Within DFT-r2SCAN, an O atom (bonded to 2 Ga and 1 Zn; 2.82 Å from the defect) (the lower in shift of 2 such) at an O vacancy holding one H (charge -1; as H on metal; the missing O was bonded to 2 Ga and 1 Zn; nearest metals Ga at 1.6 Å, Zn at 1.6 Å, Ga at 1.9 Å, Zn at 3.6 Å and Ga at 3.8 Å) in amorphous form of InGaZnO₄ (remark: not checked against measurements; a learned potential made the glass; metals trap two of the electrons, and in HSE06 such forms are almost never as stable as charge +1; includes a lasting rearrangement of the glass; without the cell's charged background, about 0.2 eV higher per unit of positive charge; with the core hole its sign may differ) is found to have an initial-state chemical shift of the O 1s binding energy from its mean in the defect-free film of -0.19 eV and a defect-induced initial-state shift in the O 1s binding energy of the same atom of -0.23 eV.